Computed values

Mg4GeSiO8 [P3m1], Sb substituting for Mg (Sb_Mg) (site 2 of 2), 1 out of 8; DFT (PBE); energy of substitution 5.45 eV
AuGaS2 [R3m]; PBE+D3(BJ); near-Fermi-level density of states (DOS, window half-width ≈ 0.2 eV) 0.227 states/eV per atom
indium gallium selenide (In2GaSe3) [P1], Ge substituting for Ga (Ge_Ga) (site 2 of 2), 1 out of 6; r2SCAN+D3(BJ); cell length a 6.816 angstrom; lattice parameter b 6.824 angstrom; cell parameter along the c axis 8.647 angstrom; average nearest-neighbor distance at the 4-coordinate dopant site 2.582 angstrom; volume change per atom 0.324 %
Ga3P2As [P3m1], neutral antisite As on the P sublattice (As_P) (site 2 of 2), 24-atom simulation cell; HSE06@PBE; computed max. energy gap near EF 2.009 eV; computed gap between the highest occupied and lowest unoccupied levels 2.009 eV